Simulation summary

Task: estimate the DFT-HSE06 result for interstitial O in monoclinic HfO2 (space group P21/c) (in its lowest form at each charge) (remark: not checked against measurements).
Answer: minimum eigenvalue of the elastic dipole tensor P(q = -2), electron chemical potential at the VBM (positive for a defect that expands the host) -1.2 eV, intermediate principal value of the elastic dipole tensor (positive = expansive) for charge state -2, Fermi level at the VBM 2.2 eV and highest principal component of the elastic dipole tensor, P_max (charge state -2, Fermi level at the valence band maximum, positive for expansion of the host) 10.0 eV

Task: estimate the DD-r2SCAN result for the V_C–B_C pair in 4H-SiC (in its lowest form at each charge) (remark: not checked against measurements).
Answer: P_min (q = 0), lowest principal value of the elastic dipole tensor Pij (P > 0 for expansion) -2.8 eV, P2 (q = 0), elastic dipole tensor eigenvalue with P1 ≤ P2 ≤ P3 (positive for expansion) 2.9 eV and P1 in the 0 charge state (elastic dipole principal values ordered P1 ≥ P2 ≥ P3, positive for dilatation of the crystal) 15.3 eV